Simulation summary

When the removal of one surface atom as GeH(g) on initially bare Si0.5Ge0.5(100), with buckled dimers (p(2×2)), after adsorbing 4.9 HCl per nm² (lateral cell area of 1.23 nm²) is calculated with HSE06//r²SCAN+rVV10 (remark: not checked against measurements; a rebuilt layer, which a real surface needn't reach; an upper bound; one random arrangement of the alloy), the removal energy (at the easiest site found, with any ligands taken from the surface) is 5.21 eV.

When the reaction NH3(g) + CH3* → NH2* + CH4(g) (exchange with a surface group; the molecule's H atom bonds to the surface group's C atom, and the rest of the molecule stays on the surface) at a surface B atom next to Ga on H-passivated GaN(0001), except at the reaction site (H on 3 of every 4 surface atoms, including a neighbouring Ga, 1.05 nm² slab cell) is calculated with r²SCAN+rVV10 (remark: not checked against measurements), the adsorption energy before reaction (negative if bound) is -1.94 eV, the reaction energy (from the separated reactants to the separated products) is -0.96 eV, the reaction energy (from the separated reactants to the adsorbed products, before desorption) is -1.16 eV and the desorption energy of the gaseous product is 0.19 eV.